Computed values

formula & system & method & remark & core-level Pd 3d5/2 binding energy (from the Fermi level, calibrated to one measured line) [eV] & core-level Pd 3d5/2 binding-energy shift (relative to the substrate's own line) [eV] \\
\hline
pristine palladium (111) substrate & surface Pd atom (bonded to H and 9 Pd; level with the adsorbate-free surface's top heavy atom; one of 3 alike) beside the adsorbed product of the step H2O → OH* + H* (H2O dissociates at a bond to H), 0.95 nm⁻² coverage & PBEsol ΔSCF on r²SCAN+rVV10 geometries & the product may have lower forms & 335.01 & -0.07 \\